{"compound": "bare Ru(0001) versus amorphous SiO2 with 4.1 OH per nm²", "system": "initial uptake of RuO4 after the inhibitor N,N-dimethylaniline (100 Pa; a layer with a one-molecule gap in each cell wherever it stays), precursor at 10 Pa", "method": "transition-state theory on rev-vdW-DF2//r2SCAN+rVV10 (no better than guessing on published processes)", "remark": "this method missed its lab check on sticking probabilities; first steps on ideal surfaces, not a film's selectivity; one patch of a glass that a learned potential made; the limits are for a further step that takes 1 s or no time; the slab has a lower form; this approach missed its lab check on selectivity; uptake on Ru(0001) may be too high", "lower limit of log10 of the uptake rate on Ru(0001) over that on SiO2 (150 °C)": 12.2, "lower limit of log10 of the uptake rate on Ru(0001) over that on SiO2 (250 °C)": 10.7, "lower limit of log10 of the uptake rate on Ru(0001) over that on SiO2 (350 °C)": 9.6, "upper limit of log10 of the uptake rate on Ru(0001) over that on SiO2 (150 °C)": 24.7, "upper limit of log10 of the uptake rate on Ru(0001) over that on SiO2 (250 °C)": 23.1, "upper limit of log10 of the uptake rate on Ru(0001) over that on SiO2 (350 °C)": 21.9}
{"compound": "polar o-Hf0.5Zr0.5O2 with 6.25% of the cations replaced by Sc and 1.56% of the O sites left vacant as compensation", "system": "in-plane cell vectors of the polar phase's (001) plane scaled by -1% biaxial strain, own orientation of lowest energy, one special quasi-random Hf15Zr15Sc2O63 cell", "method": "r²SCAN", "remark": "not checked against measurements", "energy relative to the polar Pca21 film [meV per formula unit]": 0.0}
{"compound": "surface reaction CCN* → C2* + N* on the Si-terminated IrSi(011) surface (axes b < a < c)", "method": "r2SCAN+rVV10//rev-vdW-DF2", "remark": "the same calculation in rev-vdW-DF2 missed its lab check; a much lower path may exist", "activation barrier from the adsorbed reactant [eV]": 3.16}
{"compound": "clean Ru(0001) surface", "system": "reaction [C5H7N2]* + Ru(tmm)(CO)3 → [C5H7N2]Ru(tmm)(CO)2* + CO (Ru(tmm)(CO)3 = tricarbonyl(trimethylenemethane)ruthenium) at a full inhibitor layer of 1,3-dimethylimidazol-2-ylidene (bound by IMe → C5H7N2* + ½ H2; 3.8 per nm²), slab cell with a surface area of 1.57 nm²", "method": "optB88-vdW//r2SCAN+rVV10", "remark": "not checked against measurements; from a constrained structure, not a true saddle", "transition-state energy (relative to the separated reactants) [eV]": 3.84, "activation barrier (from the adsorbed state) [eV]": 4.48}